Calculated properties

one-shot HSE06 on r2SCAN+rVV10 orbitals and geometries predicts that a free-standing (101) film of 5 cation layers cut from tetragonal (P42/nmc) HfO2 (indexed on a 3.6 × 3.6 × 5.2 Å cell, with 1 × (O replaced by 2 Cl) on each face per 45 Å² cell) (remark: not checked against measurements) has an E_surf (mean of both faces, relative to the crystal and free HCl and H2O at 0 K) of 0.47 J m⁻², a total energy referenced to the monoclinic (P21/c) bulk crystal and isolated HCl and H2O at T = 0 K of 286.7 meV per cation, an energy of the parent bulk crystal relative to the bulk monoclinic (P21/c) phase of 155.5 meV per cation, an E(products) − E(reactants) per O replaced by 2 Cl when the clean slab reacts with HCl and liberates H2O of -2.043 eV and a Δ(E_vac − E_VBM) relative to the bare film (bulk VBM, mean of the two faces) of 1.02 eV.
one-shot HSE06 on r2SCAN+rVV10 orbitals and geometries predicts that a free-standing (100) slab of monoclinic (P21/c) Hf0.5Zr0.5O2 with 6 cation layers (alternating Hf/Zr layers, 1 substitution(s) of 2 F for one O per 27 Å² cell on each side) (remark: not checked against measurements) has an E_surf (mean of both faces, relative to the crystal and free HF and H2O at 0 K) of 0.36 J m⁻², a total energy referenced to the monoclinic (P21/c) bulk crystal and isolated HF and H2O at T = 0 K of 102.0 meV per cation, an E(products) − E(reactants) per O replaced by 2 F when the clean slab reacts with HF and liberates H2O of -2.330 eV and a Δ(E_vac − E_VBM) relative to the bare film (bulk VBM, mean of the two faces) of 1.21 eV.
HSE06 on r2SCAN+rVV10 geometries predicts that an unsupported 6-cation-layer (011) slab cleaved from ferroelectric o-ZrO2 (Pca21) (polar c axis, OH⁻ groups added to the positive face and H⁺ ions to the negative face, 1 of each per 38 Å² surface cell) (remark: not checked against measurements) has an E_surf (mean of both faces, relative to the crystal and free H2O at 0 K) of 1.05 J m⁻², an energy measured from the monoclinic (P21/c) bulk and a reservoir of free H2O at 0 K of 475.9 meV per cation and an energy of the parent bulk crystal relative to the bulk monoclinic (P21/c) phase of 62.7 meV per cation.